{"compound": "dried a-SiO2 slab with a free OH coverage of 1.4 nm⁻² and strained Si exposed at the surface", "system": "Mo atom (bonded to 12 C, and to Si of the surface) of intact adsorbed Mo(C6H6)2, coverage 0.69 × 10¹⁴ cm⁻²", "method": "r2SCAN ΔSCF on r2SCAN+rVV10 geometries", "remark": "not checked against measurements; one small patch, and a learned potential made the glass; the surface is metastable, as it has a lower form; less sure for a transition metal in a compound", "ΔBE(Mo 3d5/2) vs. gas-phase Mo(C6H6)2 (reference Mo bonded to 12 C) [eV]": 1.84, "initial-state component of the Mo 3d5/2 binding energy shift with respect to Mo coordinated by 12 C atoms in gaseous Mo(C6H6)2 [eV]": 2.78, "final-state relaxation contribution to the Mo 3d5/2 chemical shift from molybdenum bonded to 12 carbon atoms in the free Mo(C6H6)2 molecule [eV]": -0.94}
{"compound": "bare Mo(110)", "system": "surface Mo atom (bonded to 10 Mo, and to 2 C and Ru of the adsorbate; 0.1 Å above the adsorbate-free surface's top heavy atom) beside intact adsorbed (benzene)(1,3-cyclohexadiene)ruthenium, coverage 0.89 per nm²", "method": "RPBE ΔSCF on r2SCAN+rVV10 geometries", "remark": "its lab check passed, but had no case like this; partly dissociated, with a bond stretched by over 18%", "XPS chemical shift of Mo 3d5/2 from the substrate component [eV]": -0.11}